DFT results

crystal  case  theory  remark  result
the reaction MoOCl* → MoCl* + O* on Mo(110)  -  harmonic transition-state theory on r2SCAN+rVV10//rev-vdW-DF2  the same calculation in rev-vdW-DF2 missed its lab check on barriers  log10 kf(200 °C) in s⁻¹ 7.1; log10 kf(300 °C) in s⁻¹ 8.1; log10 kf(400 °C) in s⁻¹ 8.7; log₁₀(k_−1/s⁻¹), reverse step, per site with θ = 1 for each reacting adsorbate, T = 300 °C 7.8
loss of one H atom from adsorbed CH3CHCHC to the Ru(0001) surface, leaving CH2CHCHC* and H*  -  harmonic transition-state theory on optB88-vdW//rev-vdW-DF2  the same calculation in rev-vdW-DF2 missed its lab check on barriers  log10 kf(200 °C) in s⁻¹ 8.8; log10 kf(300 °C) in s⁻¹ 9.4; log10 kf(400 °C) in s⁻¹ 9.9; log₁₀(k_−1/s⁻¹), reverse step, per site with θ = 1 for each reacting adsorbate, T = 300 °C 5.8
surface reaction cyclo[CCH2CH2CHCHCHCH2CH](ads) → cyclo[CCCH2CH2CHCHCHCH2](ads) + H(ads) on Rh(211)  -  harmonic transition-state theory on rev-vdW-DF2  this method missed its lab check on barriers  log10 kf(200 °C) in s⁻¹ 10.1; log10 kf(300 °C) in s⁻¹ 10.6; log10 kf(400 °C) in s⁻¹ 11.0; log₁₀(k_−1/s⁻¹), reverse step, per site with θ = 1 for each reacting adsorbate, T = 300 °C 4.4
NH2* + O* -> NH* + OH* on Ir (211)  -  harmonic transition-state theory on rev-vdW-DF2  this method missed its lab check on barriers; the barrier may be too low, as DFT didn't follow the whole path; a much lower path may exist  log10 of the forward rate constant in s⁻¹ at 200 °C, per site at unit coverages -5.1; log10 of the forward rate constant in s⁻¹ at 300 °C, per site at unit coverages -2.0; log10 of the forward rate constant in s⁻¹ at 400 °C, per site at unit coverages 0.2; log₁₀(k_−1/s⁻¹), reverse step, per site with θ = 1 for each reacting adsorbate, T = 300 °C 0.7
reaction AlH3(N(CH3)3)* → AlH3* + N(CH3)3* on Al/Ni-terminated NiAl(110) precovered with 3.7 (Cp) per nm²  slab area 1.64 × 10⁻¹⁴ cm² per cell  harmonic transition-state theory on RPBE//rev-vdW-DF2  only an estimate, as no saddle converged; may be too fast, as any rise to the separated fragments isn't counted; the reactant is unbound in this method, so this means little  log10 kf(200 °C) in s⁻¹ 13.0; log10 kf(300 °C) in s⁻¹ 13.1; log10 kf(400 °C) in s⁻¹ 13.1
the reaction Ti(N(CH3)2)2(NH2)* + H* → Ti(N(CH3)2)(NH2)* + HN(CH3)2* on N/Ti-terminated TiN(100)  -  harmonic transition-state theory on RPBE//rev-vdW-DF2  the saddle is only one stage's, and another may be higher; DFT didn't follow the whole path  log10 of the forward rate constant in s⁻¹ at 200 °C, per site at unit coverages 1.1; log10 of the forward rate constant in s⁻¹ at 300 °C, per site at unit coverages 3.2; log10 of the forward rate constant in s⁻¹ at 400 °C, per site at unit coverages 4.6; log₁₀(k_−1/s⁻¹), reverse step, per site with θ = 1 for each reacting adsorbate, T = 300 °C 5.0